Simulation summary

(10-14) surface of NiCl2, reaction Ni(OCH3)2* → Ni vacancy + Ni(OCH3)2(g) at a top Ni atom (originally bonded to 5 Cl), 1.44 nm² cell by rev-vdW-DF2//r²SCAN+rVV10 (remark: not checked against measurements; its electronic state is in doubt) → desorption energy of the volatile etch product 2.95 eV
AlN, Ta_Al center, neutral, 2 unpaired electrons, 1e20 defects/cm³, averaged over directions by HSE06 (partly with r²SCAN force constants) + T-matrix and Boltzmann transport (remark: the same calculation in r2SCAN missed its lab check; leaves out scattering by the defect's spin or reorientation) → lattice thermal conductivity at 300 K with defect scattering from the mass difference only 122 W/mK, phonon thermal conductivity at 300 K with defect-induced force-constant changes but no mass difference 200 W/mK
low-density non-crystalline InGaZnO4 (mass density 5.53 g/cm³), O atom (of those within 4 Å) whose 1s level changes most at interstitial H (charge -1) by r2SCAN (remark: such values missed their lab check; a learned potential made the glass; some sites include a lasting rearrangement of the glass; most sites probably have a lower form) → size of the quadrupole coupling C_Q of ¹⁷O (mean over the 4 sites where it's bonded to 2 In, 1 Ga and 1 Zn) 2.87 MHz
single Mo adatom on Cu(100) with 0.25 ML Ti substituted into the top layer by transition-state theory on RPBE (remark: not checked against measurements; the adatom is metastable, as it's lower once it enters or rearranges the surface; the added element's arrangement is assumed; the prefactor is assumed, and may be tenfold off; only a scale, as the barrier is under 3 kT) → Γex per path for adatom exchange with a surface atom at 250 °C 9.7e+11 s⁻¹, Γex per path for adatom exchange with a surface atom at 400 °C 2.1e+12 s⁻¹
the aqueous equilibrium [Ni(H2O)6]²⁺ + C6H6NO6³⁻ ⇌ [Ni(C6H6NO6)(H2O)2]⁻ + 4 H2O, ligand, in any protonation state: nitrilotriacetate by PBE0-D3(BJ)/SMD//B3LYP-D4 with 12 explicit outer waters (remark: the same calculation in ωB97M-V/SMD missed its lab check; the method's mean absolute error on like measurements is 2.2 log units) → common logarithm of the equilibrium binding constant at 25 °C 22.1
SiO2 (amorphous, surface OH: 4.1 nm⁻²), band of the Si-O stretch of OH bonded to Si (mixed with the motion of the slab's own bonds; 3 modes per cell), 1.5 nm² cell by rev-vdW-DF2 (remark: such values missed their lab check in r2SCAN+rVV10; one small patch, and a learned potential made the glass) → intensity-weighted centroid of the harmonic frequencies 908 1/cm
CoSi2 (space group Fm-3m), unsupported (110) film with a thickness of 1.88 nm, made, 10 atomic layers by r2SCAN → DOS at EF 0.348 states/(eV atom)
surface dissociation step AlFI* + * → AlF* + I* on Al/Ir-terminated IrAl(110) by harmonic transition-state theory on r²SCAN+rVV10//rev-vdW-DF2 (remark: the same calculation in rev-vdW-DF2 missed its lab check on barriers; DFT didn't follow the whole path) → log10 of the rate constant of the forward reaction in s⁻¹ at 200 °C 11.2, log10 of the rate constant of the forward reaction in s⁻¹ at 300 °C 11.4, log10 of the rate constant of the forward reaction in s⁻¹ at 400 °C 11.5, log10 of the site-normalized backward rate constant in s⁻¹ at unit coverages, 300 °C 6.4